1. icosahedral boron arsenide (B₆As): DFT (PBEsol) formation energy -0.2 eV/atom
2. hexagonal vanadium disilicide(0001) surface, slab thickness = 10.6 Å: DFT (PBEsol) surface energy 2.4 J/m2
3. rock-salt tin monophosphide, Al_Sn, 1 out of 16: AM05 density of states within about 0.4 eV of the Fermi level 0.325 states/eV per atom
4. MoPb₂(0001) surface [P6₂22], slab thickness = 7.6 Å: EAM (force field) surface energy -0.1 J/m2
5. Pt2Pd6SiGe7 [Cm]: PET-OMat-S (machine-learned potential) bulk modulus 129 GPa
6. Ta₂NbIr [Fm3̄m]: r2SCAN meta-GGA lattice constant a 6.440 Å
7. BaCaNb₂O₆ [P4/mmm]: vdW-DF2 density of states within about 0.4 eV of the Fermi level 0.252 states/eV per atom
8. Cs₂HF [R3̄m]: DFT (PBE) (remark: doubtful) elastic constant C33 23.26 GPa, elastic constant C44 9.33 GPa, Poisson's ratio (Hill average) 0.257, longitudinal speed of sound in a polycrystal 2.525 km/s, transverse speed of sound in a polycrystal 1.443 km/s, elastic Debye temperature 152.7 K
9. Si₂CGe [R3m], neutral V_Si (4-fold site), 28-atom supercell, referenced to the pure elements: PET-MAD-S 1.6 (machine-learned potential) formation energy -0.8 eV
10. CaCl2-type germanium oxide, neutral V_Ge, -1% biaxial (100) strain, 24-atom supercell, Ge-rich conditions: optB86b-vdW (remark: doubtful: it includes the strain energy of another functional's geometry) formation energy 11.3 eV
11. body-centered cubic tantalum metal(110) surface, slab thickness = 9.3 Å: DFT (PBE) density of states within about 0.2 eV of the Fermi level 1.270 states/eV per atom
12. CaCo₂P₂(100) surface [I4/mmm], slab thickness = 5.8 Å: revPBE calculated band gap 0.0 eV
13. FeAl [Pm-3m], (110) surface, 8.3 Å film: r2SCAN meta-GGA density of states within about 0.2 eV of the Fermi level 0.625 states/eV per atom, spin polarisation near the Fermi level -36.19 %, largest spin moment on one atom 2.554 μB
14. 4H-elemental silver(0001) surface [P6₃/mmc], slab thickness = 7.0 Å: DFT (PBEsol) mean distance to the nearest neighbour 2.846 Å, distance between the film's outermost nuclei 4.627 Å, shortest distance between two atoms 2.846 Å
15. 6R-lead diiodide, two-dimensional crystal, 3L: PET-OMAD-S+D3(BJ) (machine-learned potential) cleavage energy 0.3 J/m2
16. SnCuO₂ [Cm], two-dimensional crystal, 2L: rev-vdW-DF2 mean distance to the nearest neighbour 1.965 Å, height between the outermost atoms 16.01 Å, mean spacing of the layers 9.598 Å
17. TiGeSb(100) surface [P4/nmm], slab thickness = 5.5 Å: SevenNet-0 (machine-learned potential) surface energy 1.0 J/m2
18. Zr4CP4 [I4/mmm], (100) surface, 4.6 Å film: HSE06+D3(BJ) ionization potential 4.6 eV
19. MgCdZn₂O₄ [Pm], In_Mg, 1 out of 4: DFT (PBE) lattice constant a 5.479 Å, lattice constant b 3.389 Å, lattice constant c 5.920 Å, mean distance from the doped site to its 4 nearest neighbours 2.131 Å, change in volume per atom 2.493 %
20. MnFeNi2 [I-4m2], (100) surface, 3.5 Å film: MACE-MPA-0 (machine-learned potential) (remark: not the ground state) surface energy 1.9 J/m2
21. alpha-cristobalite silicon dioxide [P4₁2₁2], neutral V_Si, 24 atoms per supercell: rVV10 net spin moment of the cell 3.999 μB, largest spin moment on one atom 0.759 μB
22. Ge₂Si₅ [R3m], neutral V_Si (site 4 of 10), 42-atom supercell, Ge-rich conditions: DFT (PBEsol) (remark: doubtful) formation energy 3.2 eV
23. AgCuAl2 [P4mm], (110) surface, 9.9 Å film: WC density of states within about 0.2 eV of the Fermi level 0.439 states/eV per atom
24. WCrS₂Se₂ [P3m1], Sb_S (next to 3 Cr), (0001)-oriented, in-plane biaxial strain of -2%, 1 of 8 sites doped: DFT-LDA (remark: doubtful) net spin moment of the cell 0.093 μB, largest spin moment on one atom 0.058 μB